We ran transition-state theory on optB88-vdW//r2SCAN+rVV10 on the reaction GaCl3 → GaCl2* + Cl* at a full inhibitor layer of (dimethylamino)trimethylsilane (bound by SiMe3(NMe2) + H* → SiC3H9* + C2H7N; 2.5 per nm²) on a-HfO2 slab with 6.7 surface OH per nm² (1.19 nm² cell, gas at 10 Pa) (remark: not checked against measurements; one patch of a glass that a learned potential made; the product can fall back, so it assumes a further step that takes 1 s; with estimated vibrations) and found that its common logarithm of the net per-site reaction rate in s⁻¹ at 150 °C, competition from other reactions ignored is -15.8, its common logarithm of the net per-site reaction rate in s⁻¹ at 250 °C, competition from other reactions ignored is -12.6 and its common logarithm of the net per-site reaction rate in s⁻¹ at 350 °C, competition from other reactions ignored is -10.7.